First-principles data

COOH(ads) → CO2(ads) + H(ads) on hexagonal MoSi2(10-11) (Si termination) by harmonic transition-state theory on RPBE//rev-vdW-DF2 => log10 k_b (s⁻¹ per site, unit coverages) at 300 °C 5.1
In-Ga-Zn oxide (amorphous, 1:3:6 metal atomic ratio), Ga atom (bonded to 4 O at 1.84 to 1.90 Å), defect-free, quenched sample 3 by r2SCAN with semicore states (remark: such values missed their lab check; a learned potential made the glass) => ⁷¹Ga QCC (C_Q) 8.1 MHz